DFT results

Q: What does rev-vdW-DF2 give for Te6AsP7 in Pm?
A: The formation energy is 0.17 eV per atom.

Q: What does LDA give for Cl substituting for O (site 2 of 4) in IrBi3O7 in Cmcm (1 in 28)?
A: The density of states within about 0.4 eV of the Fermi level is 0.346 states/eV per atom.

Task: estimate the rMS-RPBEl result for a (110) film of Yb2Si2O7 (about 11 Å thick, with Se for the outermost O) (remark: 4f levels left out).
Answer: ionization energy 6.56 eV

Q: What does HSE06 give for Ge substituting for Al in FeGa4Al in I4/mcm (1 in 4) (remark: doubtful)?
A: The substitution energy is 0.58 eV.